First-principles data

V_O close to the interface in GeO2/Ge(001) model 2 (1.5 Å into the Ge from interface 1, total charge 0, reaction: Ge-Ge + H2O → Ge-OH + H-Ge) was studied in r²SCAN (remark: one path at one site in one model; the products have a lower arrangement; only H's modes are counted; not checked against measurements), where its ZPE(TS) − ZPE(initial state), H isotope equals -0.186 eV, its ΔZPE of the forward barrier for D equals -0.132 eV, its ΔZPE of the reverse barrier with hydrogen equals -0.076 eV, its zero-point shift of the backward barrier, ²H equals -0.054 eV, its ZPE correction to ΔE_rxn with ordinary hydrogen (protium) equals -0.110 eV and its difference in zero-point energy between products and reactants, with deuterium equals -0.078 eV. a single O vacancy in the near-interface region of an amorphous SiO2/(-201)-oriented β-Ga2O3 structure (1.5 Å into the amorphous SiO2 from interface 1, total charge +1, reaction: among the atoms of Si-H-Si, a step that breaks Ga-O, O-Si and Si-H and forms Ga-O, Ga-O and O-H) was studied in r²SCAN (remark: one path at one site in one model; a more direct path may be much lower; may include a change elsewhere in the stack; only H's modes are counted; not checked against measurements), where its ZPE(TS) − ZPE(initial state), H isotope equals -0.109 eV, its ΔZPE of the forward barrier for D equals -0.077 eV, its ΔZPE of the reverse barrier with hydrogen equals -0.157 eV, its zero-point shift of the backward barrier, ²H equals -0.111 eV, its ZPE correction to ΔE_rxn with ordinary hydrogen (protium) equals 0.048 eV and its difference in zero-point energy between products and reactants, with deuterium equals 0.034 eV. Within r²SCAN, a near-interface Si-O bond in monoclinic HfO2(001) on a-SiO2 (0.6 Å into the amorphous SiO2 from interface 2, total charge 0, reaction: Si-O + H2 → Si-H + H-O) (remark: one path at one site in one model; the bonds that change differ from those named; only H's modes are counted; not checked against measurements) is found to have a ZPE(TS) − ZPE(initial state), H isotope of 0.133 eV, a ΔZPE of the forward barrier for D of 0.094 eV, a ΔZPE of the reverse barrier with hydrogen of -0.111 eV, a zero-point shift of the backward barrier, ²H of -0.078 eV, a ZPE correction to ΔE_rxn with ordinary hydrogen (protium) of 0.244 eV and a difference in zero-point energy between products and reactants, with deuterium of 0.173 eV. Within r2SCAN+rVV10, an O vacancy near the interface between amorphous Al2O3 and monolayer WSe2, Al2O3 on top (3.2 Å into the amorphous Al2O3 from interface 1, total charge +1, reaction: H in the O vacancy → the vacancy + H on a nearby anion) (remark: one path at one site in one model; an end point may not be fully relaxed; may include a change elsewhere in the stack; a higher saddle may be missing; only H's modes are counted; not checked against measurements) is found to have a ZPE(TS) − ZPE(initial state), H isotope of 0.060 eV, a ΔZPE of the forward barrier for D of 0.042 eV, a ΔZPE of the reverse barrier with hydrogen of -0.053 eV, a zero-point shift of the backward barrier, ²H of -0.037 eV, a ZPE correction to ΔE_rxn with ordinary hydrogen (protium) of 0.112 eV and a difference in zero-point energy between products and reactants, with deuterium of 0.079 eV.